DFT results

1. I2PdSe6 (P-1), isolated sheet, number of layers: 4: HSE06+D3 energy of cleavage 0.24 J/m^2
2. CsCl2 (cesium chloride) (I4/mmm), neutral hydrogen interstitial defect, periodic cell with 30 atoms: LDA net μ_spin per cell 1 μ_B
3. MoS3SeTa (R3m), substitutional tellurium impurity at the selenium site, 1 in every 4 substituted: optB88-vdW D(E) averaged from about 0.4 eV below to about 0.4 eV above EF 0.396 states/eV per atom
4. PtS2Se2Ti (Pm), neutral platinum-site vacancy, periodic cell with 24 atoms: PBEsol+DMFT largest long-lived d-shell local moment in the paramagnetic state 0.037 μ_B, maximum equal-time d-shell moment 1.480 μ_B
5. BaSrCu3O5 (barium strontium copper oxide) (Amm2): rev-vdW-DF2 (remark: doubtful: it includes the strain energy of another functional's geometry) excess enthalpy over a mechanical mixture of Cmmm Sr2Cu3O5 and Cmmm Ba2Cu3O5 11.99 meV per atom
6. Rh3Sn intermetallic (Pm-3m), (111) face, 6.8 Å thin film: r2SCAN surface energy γ 1.41 J/m^2
7. Ca2Ni3GaSi4 (calcium nickel gallium silicide) (C222), substitutional silver impurity at the nickel site (4-fold site), 1 in every 9 substituted: r²SCAN+rVV10 D(E) averaged from about 0.4 eV below to about 0.4 eV above EF 0.342 states/eV per atom
8. Ca2MnFe3C4 (calcium manganese iron carbide) (C2): r2SCAN theoretical E_gap 0.00 eV